Calculations on wolframite indium orthoniobate (under 4 GPa pressure) with DD-RSH-CAM yield a calculated direct band gap of 6.326 eV.